Simulation summary

r²SCAN on HSE06 geometries run on anatase TiO2, N_O–F_O pair, charge +1, spin 1/2, about Cs symmetry (remark: this charge is never the stable one) finished: total fluorine spin population = 0.00 electrons, total nitrogen spin population = 0.83 electrons, total oxygen spin population = 0.21 electrons, total titanium spin population = -0.04 electrons